* Zr5Te4 [I4/m], Ti substituting for Zr (7-fold site), 1 in 15: r²SCAN lattice constant a 10.83 Å, lattice constant c 3.870 Å, mean distance from the doped site to its 7 nearest neighbours 2.940 Å, change in volume per atom -0.896 %